DFT results

formula; system; method; calculated energy gap [eV]
As4Se3S3; sheet; DFT-PBEsol; 1.63